Computed values

Sn₃GeO₈ in No. 115, at 10 GPa by r2SCAN+D3(BJ)-ATM -> low-frequency dielectric constant 11